DFT results

Zr5Al3 (space group #140); DFT (r2SCAN); ρ: 5.38 g/cc; energy above the convex hull of competing phases: 23 meV atom⁻¹; cohesive energy: 5.33 eV/atom; density of states at the Fermi energy: 0.64 per eV per atom [observed: Zr5Al3 (phase not stated): density 5.392 g/cm³ (X-ray density)]
Ni2CrO2(BO3) ludwigite; r2SCAN+U; computed minimum direct band gap: 3.22 eV
Ti6Sn2N (space group #164); DFT (r2SCAN); width of the hyperbolic energy window: 0.00 eV; chroma C*: 3; lightness L*: 73.8; a* (+ red, − green): 1; colour coordinate b*: 3; smallest eigenvalue of the plasma frequency tensor: 1.32 eV
ordered Mg0.2Hg0.8Te (space group #82), temperature: 300, grain: 20; Boltzmann equation in the hybrid HSE06; average κ_L at room temperature (HSE06, BTE): 1.10 W/(m K); HSE06 Boltzmann-transport lattice thermal conductivity κ_l along the poorest-conducting direction at room temperature: 1.10 W/(m K); HSE06 Boltzmann-transport lattice thermal conductivity anisotropy (highest/lowest direction) at room temperature: 1.00; phonon ⟨Γ/ω⟩ at room temperature (HSE06, BTE): 6.68 %; coherence fraction κ_C/κ_L at room temperature (HSE06, BTE): 8.07 %; orientation-averaged phonon thermal conductivity at room temperature for a crystallite size of 20 nm, calculated with the HSE06 hybrid functional: 0.305 W/(m K)